First-principles data

vdW-DF-cx run on triclinic sodium copper palladium fluoride Na4CuPdF8 (space group P-1), +1.6% biaxial strain in the (100) plane finished: largest spin moment on one atom = 0.675 μB
MACE-MPA-0 (machine-learned potential) run on rhombohedral nickel tin silicide Ni4SnSi3 (space group R3) finished: volume = 12.6 Å³/atom